{"compound": "In3Al3As4P2", "space_group": "Cm", "method": "PET-OMAD-S (machine-learned potential)", "volume [Å³/atom]": 24.5}
{"compound": "neptunium monophosphide", "space_group": "Fm-3m", "method": "HSE06", "volume [Å³/atom]": 22.6}
{"compound": "FeCo2Al3", "space_group": "I4/mmm", "system": "I4/mmm order with 56% unlike pairs", "method": "LDA", "volume [Å³/atom]": 11.0}
{"compound": "Ta3Os", "space_group": "Pm-3n", "system": "uniaxially strained by -0.75% along [110]", "method": "MACE-MPA-0 (machine-learned potential)", "volume [Å³/atom]": 16.8}
{"compound": "BaDyO6I", "space_group": "P312", "method": "PBEsol", "volume [Å³/atom]": 16.7}
{"compound": "In2GaP2As", "space_group": "Immm", "system": "under 10 GPa pressure", "method": "PET-OMat-S (machine-learned potential)", "volume [Å³/atom]": 18.5}
{"compound": "HfSi4C4Sn", "space_group": "Cm", "system": "-3% (001) biaxial strain", "method": "r2SCAN", "volume [Å³/atom]": 13.3}
{"compound": "RuCoAg2Al6", "space_group": "P3m1", "method": "SG4", "volume [Å³/atom]": 15.7}
{"compound": "InGa2Al2P5", "space_group": "I-4m2", "method": "r2SCAN", "volume [Å³/atom]": 21.3}
{"compound": "NbNi2Al8", "space_group": "Immm", "method": "r²SCAN+rVV10", "volume [Å³/atom]": 14.7}
{"compound": "PtCo2PdNi4", "space_group": "Pmmm", "method": "LDA", "volume [Å³/atom]": 11.3}
{"compound": "In5N2P2Sb", "space_group": "R3m", "system": "under 1 GPa pressure", "method": "SevenNet-l3i5+D3(BJ) (machine-learned potential)", "volume [Å³/atom]": 22.1}